First-principles data

| Crystal | Symmetry | System | Theory | Remark | Result |
|---|---|---|---|---|---|
| 5-coordinated surface site of FeF3 (01-12) | - | reaction Fe(CH3)2* + F* + Al(CH3)3(g) → Fe(CH3)3* + AlF(CH3)2(g) at a top Fe atom (originally bonded to 5 F), simulation cell with a 1.33 nm² cross-section parallel to the surface | r²SCAN+rVV10 | not checked against measurements; a state may be metastable; its electronic state is in doubt | reaction energy of the ligand's uptake -0.06 eV |
| AlRu | Pm-3m | La-for-Ru substitution | r2SCAN meta-GGA | - | Bader charge of La 0.74 e; magnetic moment of La 0 μB; relaxation volume 18.3 Å³; shortest La-Al distance 2.87 Å; shortest La-Ru distance 2.89 Å |
| bare, unpassivated (-111) surface of the monoclinic polymorph of HfO2 | - | Ga atom (in C4H10Ga; bonded to 2 C, and to 2 O of the surface) of the adsorbed product of the step GaEt3 → GaEt2* + Et*, adsorbate coverage of 0.76 per nm² | PBEsol ΔSCF on r²SCAN+rVV10 geometries | its lab check passed, but had no case like this; its calibration, in a metal, may not carry over; the product may have lower forms | core-level Ga 2p3/2 binding energy (from the vacuum level of the adsorbate-free surface, calibrated to one measured line) 1121.90 eV |
| the reaction MoCp(CO)2(NO)(g) + 29/10 CH3OH(g) → Mo(s) + 4/5 CpH(g) + 59/10 HCHO(g) + 1/2 N2(g) | - | - | ωB97M(2) with measured sublimation enthalpies | the same calculation in ωB97M-V missed its lab check | reaction enthalpy at 298 K 3.17 eV |
| BN | F-43m | Mg-for-B substitution neighboring a Mg-for-B substitution, ground-state configuration in each charge state | r2SCAN meta-GGA | the pair may not be bound; not checked against measurements | relaxation volume (charge -2, Fermi level at the valence band top) 21.1 Å³; relaxation volume (charge -2, Fermi level at the conduction band bottom) 20.0 Å³; slope of the formation energy with tensile biaxial strain in the (001) plane (charge -2, Fermi level at the valence band top, minimum over orientations) -842 meV/%; slope of the formation energy with tensile biaxial strain in the (001) plane (charge -2, Fermi level at the valence band top, maximum over orientations) -745 meV/%; slope of the formation energy with tensile strain under uniaxial stress along [110] (charge -2, Fermi level at the valence band top, minimum over orientations) -426 meV/%; slope of the formation energy with tensile strain under uniaxial stress along [110] (charge -2, Fermi level at the valence band top, maximum over orientations) -324 meV/% |
| MoS2 monolayer missing one top S in every 16 | - | etch step CH3F(g) → CH3 (near the surface, with no covalent bond to it) + F (on 2 Mo) (CH3F breaking its C-F bond), computational cell spanning 1.40 nm² in the surface plane | r²SCAN+rVV10 | - | change in the cell's outward dipole (at the transition state, from the surface before the step) 0.30 e Å; change in the cell's outward dipole (with the products adsorbed, from the surface before the step) 0.00 e Å |
| a single Ti adatom at a B step (with a triangular microfacet) of Pd(111) | - | - | transition-state theory on PBEsol | the same calculation in r2SCAN+rVV10 missed its lab check on barriers; the adatom is metastable, as it's lower once it enters or rearranges the surface; the program warned about an electronic state | rate per path of hopping along the step's foot (25 °C) 1.8e+08 s⁻¹; rate per path of hopping along the step's foot (100 °C) 1.2e+09 s⁻¹; rate per path of hopping along the step's foot (250 °C) 1e+10 s⁻¹; rate per path of hopping along the step's foot (400 °C) 3.4e+10 s⁻¹ |
| 4H-SiC | - | C self-interstitial neighboring a Mg-for-Si substitution, 4H polytype, charge +1, spin 1/2, on the quasi-cubic site of Si, about Cs symmetry, nucleus: C with 4 Si at 1.88 to 1.89 Å, 4.14 Å from the atom with the most spin | r²SCAN on HSE06 geometries | in a test radical the isotropic part was over 25% off the all-electron value | isotropic ¹³C hyperfine coupling a 21.9 MHz; axial ¹³C hyperfine coupling b (A∥ = a + 2b) 3.43 MHz |
| the gas-phase reaction MoCl4(NCMe)2 + H2 → MoHCl3(NCMe)2 + HCl | - | NCMe: acetonitrile | PBE0-D3(BJ) | not checked against measurements; oxidative addition wasn't searched | activation entropy at 298 K and 1 bar (one step, from separated reactants) -103 J/(mol K) |
| amorphous InGaZnO_x (In/Ga/Zn molar ratio 1/4/1) | - | O atom (neighbours Ga at 1.79 Å (which has 4 O), Ga at 1.84 Å (4 O), Ga at 1.93 Å (5 O); 2.23 Å from the defect) at an O vacancy (charge +2; the missing O was bonded to 3 Ga; nearest metals Ga at 2.4 Å, Ga at 2.7 Å, Ga at 2.9 Å, Ga at 3.3 Å and Ga at 3.5 Å) | HSE06 ΔSCF on r²SCAN geometries | not checked against measurements; a learned potential made the glass; without the cell's charged background, about 0.2 eV higher per unit of positive charge | core-level O 1s binding-energy shift (relative to its element's mean in the defect-free film) 1.04 eV |
| cubic diamond (C) | - | monovacancy neighboring Si on a lattice site, charge +1, spin 1/2, about C2h symmetry, nucleus: C with 4 C at 1.53 to 1.54 Å, 2.46 Å from the atom with the most spin, mean of 4 alike | PBEsol on HSE06 geometries | - | isotropic ¹³C hyperfine coupling a 5.48 MHz; axial ¹³C hyperfine coupling b (A∥ = a + 2b) 2.54 MHz; net spin on the atom (in its Voronoi cell) 0.017 electrons |
| amorphous phase of WO3 | - | reaction W-O + H2S → W-SH + H-O of one molecule with one W-O bond, at one 1.7 Å bond picked for a low product, with the attacked W bonded to 4 O, and the leaving O to 1 W | PBE0-D3(BJ) on r²SCAN+rVV10 geometries | the same calculation in r2SCAN+rVV10 missed its lab check on reaction energies; a learned potential made the glass; its cells are open ones, with large voids; the search is unsure in glasses with a metal; the attacked bond doesn't fully break | reaction energy (from the free gas and the empty glass, negative if favourable) -0.96 eV |
| hexagonal AlN (P63mc) with Se substituting for 2.78% of the N atoms (1.3×10²¹ cm⁻³) | - | neutral dopants in periodic images, cell of undoped host at r2SCAN, Cs, no SOC | HSE06 on r²SCAN geometries | not checked against measurements | magnetic moment per dopant 1 μB; magnetic moment on Se 0.00 μB; magnetic moment on Se's neighbors 0.12 μB |
| a-InGaO (In:Ga = 1:2) | - | In atom (bonded to 5 O; to 6 O without the defect; 2.47 Å from the defect) at an O vacancy (charge +2; the missing O was bonded to 1 In and 2 Ga; nearest metals Ga at 2.0 Å, Ga at 2.3 Å, In at 2.5 Å, Ga at 2.9 Å and Ga at 3.1 Å) | LAK on r²SCAN geometries | such values missed their lab check, which had only other elements; a learned potential made the glass | quadrupole coupling C_Q of ¹¹⁵In -201 MHz |
| amorphous phase of Zn2SiO4 | - | reaction Si-O + H2 → Si-H + H-O of one molecule with one Si-O bond, attack on Si with 4 O ligands, at one bond of length 1.62 Å selected for a low TS, leaving O attached to 1 Si and 2 Zn at 120° and 141° relative to the bond | r²SCAN+rVV10 | this method missed its lab check on reaction energies; a learned potential made the glass; other bonds change too; the search is unsure in glasses with a metal; reducing the cations instead may be far more favourable; the attacked bond doesn't fully break | free energy of reaction (each gas at 1 bar, 25 °C) 1.45 eV; free energy of reaction (each gas at 1 bar, 400 °C) 1.94 eV; free energy of reaction (each gas at 1 bar, 900 °C) 2.61 eV |
| substitutional P on the Si site with added H near the SiO2/4H-SiC{0001} interface | - | depth 0.8 Å in the 4H-SiC, SiO2 on Si-face (0001), interface 1 | HSE06 hybrid DFT | one site in one model; not checked against measurements | binding energy (positive if bound) relative to a free H atom (charge +1 before and after) 2.35 eV; binding energy (positive if bound) relative to a free H atom (Fermi level at the VBM of 4H-SiC) 3.28 eV; binding energy (positive if bound) relative to a free H atom (Fermi level at mid-gap of 4H-SiC) 2.35 eV |
| transition state of the gas-phase ligand exchange Pt(CH3)2(cod) + SiH2Cl2 → PtH(CH3)(cod) + SiHCl2CH3 | - | singlet path, step 1 of 2; cod: 1,5-cyclooctadiene | ωB97X-D3(BJ) | - | Pt-C distance (bond that the reaction breaks) 2.14 Å; Pt-C Mayer bond order (bond that the reaction breaks) 0.88; Si-H distance (bond that the reaction breaks) 1.56 Å; Si-H Mayer bond order (bond that the reaction breaks) 0.74; Pt-H distance (bond that the reaction forms) 1.82 Å; Pt-H Mayer bond order (bond that the reaction forms) 0.21 |
| CCHCHC on Rh(111) with 4.0 preadsorbed CO per nm² | - | 1.01 nm² of surface per periodic cell | RPBE//rev-vdW-DF2 | the same calculation in rev-vdW-DF2 missed its lab check on clean surfaces | formation energy (against CH4(g) and H2(g)) 5.51 eV; change in adsorption energy from the clean surface (positive if weaker) 0.10 eV |
| RhAl | Pm-3m | P trapped at a vacancy of Al, P next to 8 Rh and 6 Al, including the vacancy's formation, P taken from P2 gas, removed Al referred to the pure element | r2SCAN meta-GGA | not checked against measurements | solution energy (without zero-point energy) 1.84 eV; solution energy (with zero-point energy) 1.86 eV |
| AlH(CH3) adsorbed on the mixed aluminum/iridium-terminated (110) face of IrAl already covered with 9.8 fluorine atoms per square nanometer | - | 1.02 nm² of surface per periodic cell | r²SCAN+rVV10//rev-vdW-DF2 | the same calculation in rev-vdW-DF2 missed its lab check on clean surfaces; the surface itself rearranges; the layer rearranges into a higher form than its reference, and a lower one may exist; a bond is so stretched that an adsorbate may be little more than its pieces; the layer has a lower arrangement that the search missed; the search may have missed a lower arrangement of the layer; may include a further rebuilding of the surface | change in adsorption energy from the clean surface (positive if weaker) -1.46 eV |
| clean AlAs(110) surface | - | band of the C-C stretch of CH3 bonded to C (mixed with the rock of CH3 bonded to C; the higher in wavenumber of 2 such; 2 modes per cell) at the reacting site after the step AsH2C(CH3)3(g) → AsHC(CH3)3* + H* (at two bonded surface atoms (bare Al and bare As)), cell covering 1.4 square nanometres | r²SCAN+rVV10 | the product may have lower forms | mean length of the stretching bonds 1.524 Å; Cartesian force constant between the bond's two atoms (along the bond) 17.4 eV/Å²; share of the named motion in the band 51 % |
| Pd/Al(100), single adatom at a close-packed step | - | - | transition-state theory on PBEsol with r²SCAN+rVV10's prefactor | the same calculation in r2SCAN+rVV10 missed its lab check on barriers | rate per path of hopping along the step's foot (25 °C) 130 s⁻¹; rate per path of hopping along the step's foot (100 °C) 17000 s⁻¹; rate per path of hopping along the step's foot (250 °C) 4e+06 s⁻¹; rate per path of hopping along the step's foot (400 °C) 8.4e+07 s⁻¹ |
| rocksalt TaC | Fm-3m | interstitial F atom, lowest-energy state along the hop path | RPBE | not checked against measurements | relaxation volume 14.1 Å³ |
| the transition state of the gas-phase ligand exchange Mo((CH3)3CN)2Cl2 + AlH3 → MoH((CH3)3CN)2Cl + AlH2Cl | - | singlet path, step 2 of 2 | ωB97X-D3(BJ) | - | Al-Cl distance (bond that the reaction forms) 2.21 Å; Al-Cl Mayer bond order (bond that the reaction forms) 0.77 |
| amorphous InGaZnO_x (In/Ga/Zn molar ratio 1/1/2) | - | O atom (bonded to 1 In, 1 Ga and 2 Zn; 3.28 Å from the defect) at an O vacancy with one H 2.1 Å away (charge -1; as H on metal; the missing O was bonded to 1 Ga and 3 Zn; the metals nearest to the vacant site are Ga at 1.5 Å, Zn at 1.7 Å, Zn at 1.8 Å, Zn at 2.0 Å and Zn at 3.3 Å) | r2SCAN meta-GGA | such values missed their lab check; a learned potential made the glass; it may ionize in a larger cell; metals trap two of the electrons, and in HSE06 such forms are almost never as stable as charge +1 | quadrupole coupling C_Q of ¹⁷O 2.64 MHz; field-gradient asymmetry η 0.25 |
| interstitial-type Ga defect near the boundary of non-crystalline Al2O3 on non-crystalline InGa3Zn2O8 | - | 1.3 Å into the amorphous InGa3Zn2O8 from interface 1, bonded to 4 O at charge +3, bonded to 1 Ga + 3 O at charge +1 | r2SCAN meta-GGA | one site in one model; one charge is only metastable; includes a wider rearrangement of the stack; the defect moves or rebonds away from this site; not converged with the cell's size; an unsure charge correction; the same calculation in HSE06 missed its lab check | transition level above valence band of amorphous InGa3Zn2O8 (+3/+2) 3.55 eV; transition level above valence band of amorphous InGa3Zn2O8 (+3/+1) 2.49 eV |
| hexagonal La2O3 | P-3m1 | diffusion of interstitial Pt, path: the lowest for long-range travel within one plane, charge 0 | r2SCAN meta-GGA | a rival form or path lies close; not checked against measurements | migration barrier at a hydrostatic volume change of -1.5% 1.016 eV; migration barrier at a hydrostatic volume change of +1.5% 1.077 eV; migration barrier at -2% biaxial strain in the (001) plane 0.981 eV; migration barrier at +2% biaxial strain in the (001) plane 1.091 eV; migration barrier at -1% strain under uniaxial stress along [100] in the most favourable orientation 1.109 eV; migration barrier at +1% strain under uniaxial stress along [100] in the most favourable orientation 1.076 eV |
| rutile SnO2 | - | N-for-O substitution neighboring a N-for-O substitution, charge +1, spin 1/2, about C1 symmetry, nucleus: Sn with 4 O at 1.96 to 2.08 Å and 2 N at 2.09 to 2.14 Å, 2.09 Å from the atom with the most spin | PBEsol on HSE06 geometries | this charge is never the stable one | net spin on the atom (in its Voronoi cell) 0.008 electrons |
| MoI4 adsorbed on (112)-oriented, Si-terminated tetragonal MoSi2 after prior adsorption of 8.1 Cl atoms/nm² | - | 1.24 nm² of surface per periodic cell | r²SCAN+rVV10//rev-vdW-DF2 | the layer has a lower arrangement that the search missed; may include a further rebuilding of the surface; a rough estimate, and no saddle; the path's top lies elsewhere | energy to press the molecule through the layer, relative to the gas 0.72 eV |
| amorphous Ga-Zn oxide (Ga:Zn = 1:1) | - | O atom (bonded to 2 Ga and 1 Zn; 3.23 Å from the defect) at an O vacancy (charge 0; the missing O was bonded to 2 Ga and 1 Zn; nearest metals Zn at 1.5 Å, Ga at 1.6 Å, Ga at 2.5 Å, Zn at 3.0 Å and Ga at 3.3 Å) | HSE06 on r²SCAN geometries | such values missed their lab check; a learned potential made the glass | quadrupole coupling C_Q of ¹⁷O 6.07 MHz |
| InP(100)-(2×2), ending in P dimers with one H each | - | band of the bend of PH bonded to two In and P (the higher in wavenumber of 2 such; 4 modes per cell), cell covering 1.4 square nanometres | DFT (PBEsol) | not checked against measurements | infrared intensity (per cell, field normal to the surface) 0.8 km/mol |
| sublimation 1/2 Ir2(cod)2Cl2(s) → IrC8ClH12(g) | - | molecular crystal, orthorhombic, Pbca, Z = 8 | PBE0-D4//rev-vdW-DF2 | the same calculation in rev-vdW-DF2 missed its lab check on differences between like compounds | static sublimation energy (no vibrations) 196.5 kJ/mol; sublimation enthalpy at 298 K (estimated as the static energy minus 2RT) 191.5 kJ/mol |